Calculations on RbK3Cl4 [Pm-3m, cubic] with r²SCAN+rVV10 shifted to the HSE06 gap yield an energy at which direct absorption first reaches 10 per micrometre of 7.23 eV, a direct optical absorption coefficient α at λ = 589 nm of 0.00 per μm and an ideal solar cell efficiency for a 0.5 μm thick absorber with direct absorption only of 0.0 %.